DFT results

formula; space group; case; theory; remark; result
H-terminated Si(100)-(2×1) (one H per dimer atom); -; "C atom (in C13H17HfO; bonded to 3 H and C; 3.8 Å above the adsorbate-free surface's top heavy atom) of the adsorbed product of the step Si-H* + Hf(MeCp)2Me(OMe) → Si-Hf(MeCp)2(OMe)* + CH4, θ = 0.85 nm⁻²"; r2SCAN ΔSCF on r2SCAN+rVV10 geometries; "not checked against measurements; the product may have lower forms"; core-level C 1s binding-energy shift (relative to C bonded to 3 H and C in gaseous Hf(MeCp)2Me(OMe)) -0.34 eV
hydroxylated bixbyite In2O3(111), with 3.4 bridging OH per nm²; -; "C atom (in C2H6GaO; bonded to 3 H and C) of the adsorbed product of the step O-GaEt2* + H2O → O-GaEt(OH)* + C2H6 (earlier: GaEt3 binds at O-H and loses Et as C2H6), coverage 0.56 per nm²"; r2SCAN ΔSCF on r2SCAN+rVV10 geometries; "not checked against measurements; the product may have lower forms"; "core-level C 1s binding-energy shift (relative to C bonded to 3 H and C in gaseous GaEt3) -1.32 eV; initial-state part of the C 1s shift (relative to C bonded to 3 H and C in gaseous GaEt3) -0.41 eV; final-state (screening) part of the C 1s shift (relative to C bonded to 3 H and C in gaseous GaEt3) -0.91 eV"
bare Cu(111); -; C atom (bonded to 3 H and C) of intact adsorbed C2H5, coverage 1.14 per nm²; RPBE ΔSCF on r2SCAN+rVV10 geometries; not checked against measurements; core-level C 1s binding-energy shift (relative to C bonded to 4 H in gaseous CH4, after adding the adsorbate-free surface's work function) -1.80 eV
monoclinic HfO₂(1̄11) hydroxylated to 2.3 bridged and 2.3 terminal OH groups/nm²; -; "C atom (bonded to 3 H and C; one of 2 alike) of intact adsorbed iPrOH, θ = 0.76 nm⁻²"; HSE06 ΔSCF on r2SCAN+rVV10 geometries; not checked against measurements; core-level C 1s binding-energy shift (relative to C bonded to 3 H and C in gaseous iPrOH, a mean over 2 such atoms) -0.43 eV
bare β-Si3N4(10-10); -; "C atom (bonded to H and 2 C; one of 5 alike) of intact adsorbed aniline, coverage 0.76 per nm²"; r2SCAN ΔSCF on r2SCAN+rVV10 geometries; "not checked against measurements; at best metastable, as a reacted form is lower; a bond of the surface opens; less sure, as electrons probably drifted into a level that the hole pulls down"; "core-level C 1s binding-energy shift (relative to C bonded to H and 2 C in gaseous aniline, a mean over 5 such atoms) 1.54 eV; final-state (screening) part of the C 1s shift (relative to C bonded to H and 2 C in gaseous aniline, a mean over 5 such atoms) -1.23 eV"
amorphous Al2O3 with 7.2 OH per nm²; -; "C atom (bonded to 2 H, N and C; one of 4 alike) of intact adsorbed SiH2(NEt2)2, coverage 0.45 per nm²"; PBEsol ΔSCF on r2SCAN+rVV10 geometries; "not checked against measurements; one small patch, and a learned potential made the glass; the surface is metastable, as it has a lower form"; core-level C 1s binding-energy shift (relative to C bonded to 2 H, N and C in gaseous SiH2(NEt2)2) -0.18 eV
amorphous SiO₂ after drying, with 1.4 free OH/nm² and exposed, strained Si centers; -; "C atom (in C7H6O; bonded to H and 2 C; one of 5 alike) of reacted benzaldehyde (inserted into a surface Si-O bond), θ = 0.69 nm⁻²"; HSE06 ΔSCF on r2SCAN+rVV10 geometries; "not checked against measurements; one small patch, and a learned potential made the glass; the surface is metastable, as it has a lower form; other products may be lower"; core-level C 1s binding-energy shift (relative to C bonded to H and 2 C in gaseous benzaldehyde, a mean over 5 such atoms) -0.97 eV
clean NiSi(010) surface (indexed in Pnma with b as the shortest axis); -; C atom (bonded to H and 2 C, and to Si of the surface) of adsorbed MgCp2 (with a ligand detached from its metal), θ = 0.89 nm⁻²; r2SCAN ΔSCF on r2SCAN+rVV10 geometries; "not checked against measurements; the thin slab distorts; the surface is metastable, as it has a lower form; partly dissociated, with a bond stretched by over 18%; at best metastable, as a reacted form is lower"; "core-level C 1s binding-energy shift (relative to C bonded to H, 2 C and Mg in gaseous MgCp2, after adding the adsorbate-free surface's work function) -0.88 eV; initial-state part of the C 1s shift (relative to C bonded to H, 2 C and Mg in gaseous MgCp2, after adding the adsorbate-free surface's work function) 1.48 eV; final-state (screening) part of the C 1s shift (relative to C bonded to H, 2 C and Mg in gaseous MgCp2, after adding the adsorbate-free surface's work function) -2.36 eV"
β-phase Ga₂O₃ (010) facet with a hydroxyl layer of 5.8 terminally bound and 5.8 bridge-bonded OH per nm²; -; "C atom (in C9H24HfN3; bonded to 3 H and N; one of 3 alike) of the adsorbed product of the step O-H* + Hf(NEtMe)4 → O-Hf(NEtMe)3* + HNEtMe, θ = 0.73 nm⁻²"; HSE06 ΔSCF on r2SCAN+rVV10 geometries; "not checked against measurements; the product may have lower forms"; core-level C 1s binding-energy shift (relative to C bonded to 3 H and N in gaseous Hf(NEtMe)4, a mean over 4 such atoms) -1.02 eV
bare AlN(10-10); -; "C atom (in C6H16NSi; bonded to 3 H and C; C-C 1.53 Å) of reacted SiH3(NiPr2) (split into C6H16NSi (on Al and N) and H (on Al)), coverage 1.08 per nm²"; r2SCAN ΔSCF on r2SCAN+rVV10 geometries; "not checked against measurements; other products may be lower"; "core-level C 1s binding-energy shift (relative to C bonded to 3 H and C in gaseous SiH3(NiPr2)) -0.30 eV; initial-state part of the C 1s shift (relative to C bonded to 3 H and C in gaseous SiH3(NiPr2)) 0.84 eV; final-state (screening) part of the C 1s shift (relative to C bonded to 3 H and C in gaseous SiH3(NiPr2)) -1.14 eV"
clean RuAl(110); -; "C atom (bonded to H and 2 C, and to Ru of the surface; one of 4 alike) of intact adsorbed MgCp2, θ = 1.00 nm⁻²"; RPBE ΔSCF on r2SCAN+rVV10 geometries; "not checked against measurements; partly dissociated, with a bond stretched by over 18%; at best metastable, as a reacted form is lower"; core-level C 1s binding-energy shift (relative to C bonded to H, 2 C and Mg in gaseous MgCp2, after adding the adsorbate-free surface's work function) -1.35 eV
bare W(110); -; C atom (bonded to H, 2 C and Hf, and to W of the surface) of intact adsorbed HfCp(NMe2)3, coverage 0.88 per nm²; PBEsol ΔSCF on r2SCAN+rVV10 geometries; "not checked against measurements; partly dissociated, with a bond stretched by over 18%"; core-level C 1s binding-energy shift (relative to C bonded to H, 2 C and Hf in gaseous HfCp(NMe2)3, after adding the adsorbate-free surface's work function) -0.95 eV
(2×2)-O/Ru(0001) (0.25 ML, hcp hollow); -; C atom (bonded to 3 H and N) of intact adsorbed MeNH2, θ = 0.99 nm⁻²; PBEsol ΔSCF on r2SCAN+rVV10 geometries; not checked against measurements; core-level C 1s binding-energy shift (relative to C bonded to 3 H and N in gaseous MeNH2, after adding the adsorbate-free surface's work function) -0.75 eV
bare Cu2O(111); -; C atom (bonded to H and 2 C, and to Cu of the surface) of intact adsorbed hexafluoroacetylacetone (enol), coverage 0.81 per nm²; PBEsol ΔSCF on r2SCAN+rVV10 geometries; "not checked against measurements; another termination may be more stable; the surface is metastable, as it has a lower form; includes a rearrangement of the slab; at best metastable, as a reacted form is lower"; core-level C 1s binding-energy shift (relative to C bonded to H and 2 C in gaseous Hhfac) -2.12 eV
p(2×2) asymmetric-dimer reconstruction of clean Ge(100); -; "C atom (in C5H5; bonded to H and 2 C; C-C 1.41 to 1.45 Å; one of 2 alike) of the adsorbed product of the step MgCp2 → Mg(C5H5)* + C5H5*, θ = 0.78 nm⁻²"; HSE06 ΔSCF on r2SCAN+rVV10 geometries; "not checked against measurements; the product may have lower forms"; core-level C 1s binding-energy shift (relative to C bonded to H, 2 C and Mg in gaseous MgCp2) -0.62 eV
clean Ir(111); -; "C atom (in C7H9; bonded to 2 H and 2 C) of the adsorbed product of the step Ru(EtCp)2 → Ru(EtCp)* + EtCp*, θ = 0.98 nm⁻²"; r2SCAN ΔSCF on r2SCAN+rVV10 geometries; "not checked against measurements; the product may have lower forms"; "core-level C 1s binding-energy shift (relative to C bonded to 2 H and 2 C in gaseous Ru(EtCp)2, after adding the adsorbate-free surface's work function) -0.21 eV; initial-state part of the C 1s shift (relative to C bonded to 2 H and 2 C in gaseous Ru(EtCp)2, after adding the adsorbate-free surface's work function) 1.84 eV; final-state (screening) part of the C 1s shift (relative to C bonded to 2 H and 2 C in gaseous Ru(EtCp)2, after adding the adsorbate-free surface's work function) -2.05 eV"
fluorinated (111)-oriented bixbyite Y₂O₃ surface with 3.1 μ-F per nm²; -; "C atom (in C2H3O2; bonded to 3 H and C) of reacted acetic acid (split into C2H3O2 (on Y) and H (on O)), θ = 0.52 nm⁻²"; PBEsol ΔSCF on r2SCAN+rVV10 geometries; "not checked against measurements; other products may be lower"; core-level C 1s binding-energy shift (relative to C bonded to 3 H and C in gaseous AcOH) -1.18 eV
bare hexagonal La2O3(0001); -; "C atom (in C3H9Si; bonded to 3 H and Si; one of 3 alike) of reacted SiHMe3 (split into C3H9Si (on O) and H (on La)), coverage 0.83 per nm²"; HSE06 ΔSCF on r2SCAN+rVV10 geometries; "not checked against measurements; other products may be lower; a little less sure, as it converged slowly"; core-level C 1s binding-energy shift (relative to C bonded to 3 H and Si in gaseous SiHMe3) -0.96 eV
SiO2 on 4H-SiC(11-20); -; "C atom (bonded to 4 Si at 1.85 to 1.91 Å; 3.1 Å from the defect's centre; 6.8 Å into the 4H-SiC from the other interface) at Si on C's site (charge +1; spin moment 1 μB; 6.9 Å into the 4H-SiC from the interface) in a stack"; HSE06 ΔSCF; "atoms' shifts narrowly missed their lab check; one small model of the interface; the mean of any spin-split line"; core-level C 1s binding-energy shift (relative to the same atom without the defect) 0.55 eV
hydroxylated monoclinic ZrO2(-111), with 4.5 bridging OH per nm²; -; "C atom (in C11H19O2; bonded to H and 2 C) of reacted 2,2,6,6-tetramethyl-3,5-heptanedione (enol) (split into C11H19O2 (on Zr) and H (on O)), coverage 0.56 per nm²"; r2SCAN ΔSCF on r2SCAN+rVV10 geometries; "not checked against measurements; other products may be lower"; "core-level C 1s binding-energy shift (relative to C bonded to H and 2 C in gaseous Hthd) -0.80 eV; initial-state part of the C 1s shift (relative to C bonded to H and 2 C in gaseous Hthd) 0.35 eV; final-state (screening) part of the C 1s shift (relative to C bonded to H and 2 C in gaseous Hthd) -1.15 eV"
clean Mo(110); -; "C atom (bonded to 2 H, N and C; C-N 1.47 Å, C-C 1.52 Å; one of 5 alike) of intact adsorbed Hf(NEt2)4, θ = 0.65 nm⁻²"; RPBE ΔSCF on r2SCAN+rVV10 geometries; not checked against measurements; core-level C 1s binding-energy shift (relative to C bonded to 2 H, N and C in gaseous Hf(NEt2)4, a mean over 8 such atoms, after adding the adsorbate-free surface's work function) -0.51 eV
4H-SiC; P63mc; Be on Si's site next to Ge on Si's site, 4H polytype, charge -2, on the Si site with 4 C at 1.89 to 1.90 Å, atom: C with 2 Si at 1.83 Å, 1 Be at 1.87 Å and 1 Ge at 1.91 Å, 1.9 Å from the defect; r2SCAN ΔSCF; such values missed their lab check; "core-level C 1s binding-energy shift (relative to the same site in the perfect crystal) -1.68 eV; core-level C 1s binding-energy shift (relative to the mean over C's sites in the perfect crystal) -1.65 eV; initial-state part of the C 1s shift (relative to the same site in the perfect crystal) -1.58 eV; final-state (screening) part of the C 1s shift (relative to the same site in the perfect crystal) -0.10 eV"
NH-terminated TiN(111) (1 ML of NH on the sites of the next N layer); -; "C atom (in C2H6In; bonded to 3 H and In; one of 2 alike) of the adsorbed product of the step N-H* + InMe3 → N-InMe2* + CH4, θ = 1.08 nm⁻²"; RPBE ΔSCF on r2SCAN+rVV10 geometries; "not checked against measurements; an idealized termination; the product may have lower forms; the hole is probably overscreened in this small cell"; core-level C 1s binding-energy shift (relative to C bonded to 3 H and In in gaseous InMe3, after adding the adsorbate-free surface's work function) -2.44 eV
clean Co(0001); -; "C atom (bonded to O and 2 C, and to Co of the surface; one of 2 alike) of intact adsorbed acetylacetone (enol), θ = 1.19 nm⁻²"; r2SCAN ΔSCF on r2SCAN+rVV10 geometries; not checked against measurements; "core-level C 1s binding-energy shift (relative to C bonded to O and 2 C in gaseous Hacac, C-O 1.25 Å, C-C 1.43 to 1.50 Å, after adding the adsorbate-free surface's work function) -2.52 eV; initial-state part of the C 1s shift (relative to C bonded to O and 2 C in gaseous Hacac, C-O 1.25 Å, C-C 1.43 to 1.50 Å, after adding the adsorbate-free surface's work function) 1.08 eV; final-state (screening) part of the C 1s shift (relative to C bonded to O and 2 C in gaseous Hacac, C-O 1.25 Å, C-C 1.43 to 1.50 Å, after adding the adsorbate-free surface's work function) -3.60 eV"
bare anatase TiO2(101); -; C atom (bonded to H and 2 C) of intact adsorbed acetylacetone (enol), coverage 0.86 per nm²; r2SCAN ΔSCF on r2SCAN+rVV10 geometries; not checked against measurements; "core-level C 1s binding-energy shift (relative to C bonded to H and 2 C in gaseous Hacac) 0.30 eV; initial-state part of the C 1s shift (relative to C bonded to H and 2 C in gaseous Hacac) 1.45 eV; final-state (screening) part of the C 1s shift (relative to C bonded to H and 2 C in gaseous Hacac) -1.15 eV"
h-boron nitride; P6₃/mmc, no. 194; B antisite on the N site complexed with N-site C (BN–CN), at the measured lattice, charge +1, atom: C with 4 B at 1.47 to 1.71 Å, part of the defect; HSE06 ΔSCF on r2SCAN geometries; such values missed their lab check; core-level C 1s binding-energy shift (relative to C on N's site at charge -1) 5.93 eV